| Crystal | Case | Method | Remark | Result |
|---|---|---|---|---|
| hydroxylated (101) face of α-cristobalite (SiO$_2$) bearing 4.9 Q³ silanols per nm² | etch step (*O)2(*S)SiF + H2O(g) → (*O)2SiF(OH) + *SH (H2O breaking the Si-S back bond; S in place of one of the site's O neighbours), 1.63 nm² supercell | HSE06-D3(BJ)//r2SCAN+rVV10 | - | calculated gap of the thin slab with its surface states (before the step) 6.44 eV; highest occupied level of the slab (before the step, relative to vacuum) -7.87 eV; lowest unoccupied level of the slab (before the step, relative to vacuum) -1.43 eV; calculated gap of the thin slab with its surface states (at the transition state) 6.80 eV; calculated gap of the thin slab with its surface states (with the products adsorbed) 6.22 eV |
| pristine TiN (100) facet | F atom (in C4F6; bonded to C, and to Ti of the surface; one of 2 alike) of reacted octafluorocyclobutane (split into C4F6 (on Ti) and 2 × F (on Ti)), surface concentration Γ = 0.86 nm⁻² | r2SCAN on r2SCAN+rVV10 geometries | other products may be lower | Bader charge of F (ground state) -0.69 e; Bader charge of F (with the core hole, counting its charge) -0.01 e; adsorbate's gain of Bader electrons with the core hole (which overstates the charge transfer) 0.62 |
| an isolated pair of neutral He and W atoms | lowest electronic state found | scalar-relativistic r2SCAN | - | highest occupied orbital energy (0.8 Å apart) -4.89 eV; highest occupied orbital energy (0.9 Å apart) -4.67 eV; highest occupied orbital energy (1 Å apart) -4.46 eV; highest occupied orbital energy (1.1 Å apart) -4.33 eV; highest occupied orbital energy (1.2 Å apart) -4.23 eV; highest occupied orbital energy (1.3 Å apart) -4.17 eV |
| an O vacancy in a stack of amorphous HfO2 between W(110) electrodes | 1.3 Å from the electrode's outer plane at interface 2, at a site bonded to 1 Hf + 3 W, 8.8×10¹³ per cm² | LAK | one site in one model; only its sign was checked against measurements | shift of the electron barrier (positive if the effective work function rises) 0.04 eV |